First-principles data

chalcopyrite MgGeAs2 by hybrid DFT (HSE06) → calculated band gap E_g 1.51 eV
Ga11O15N (P1) by hybrid DFT (HSE06) → calculated band gap E_g 3.49 eV
α'-Sr2SiO4 (Pnma) by DD-RSH-CAM with spin-orbit coupling → calculated band gap E_g 8.16 eV
ZnIn2GeN4 (No. 31) by hybrid DFT (HSE06) → calculated band gap E_g 1.71 eV
wurtzite-derived BeSiN2 by DD-r²SCANH → calculated band gap E_g 7.54 eV
ErV3Co3Sn6 (No. 183) by DFT (r2SCAN) (remark: 4f levels left out) → calculated band gap E_g 0.00 eV
YbSn3 (No. 221) by DFT (r2SCAN) → calculated band gap E_g 0.00 eV
BiTa2O6F (No. 74) by G0W0 with spin-orbit coupling → calculated band gap E_g 3.54 eV